Calculated properties

When a nearest-neighbor N_O–Al_Hf pair in ferroelectric orthorhombic HfO2 (charge -1, spin 1/2, on the O site with 3 Hf at a mean 2.10 Å, about C1 symmetry, nucleus: Al with 5 O at 1.92 to 2.09 Å and 1 N at 1.97 Å, part of the defect, 1.97 Å from the atom with the most spin) is calculated with PBEsol on HSE06 geometries (remark: the electron may be partly the host's own; the isotropic part lacks core polarization), the ²⁷Al Fermi contact coupling A_iso is -35.5 MHz and the b(²⁷Al) = (A∥ − A_iso)/2 is 0.89 MHz.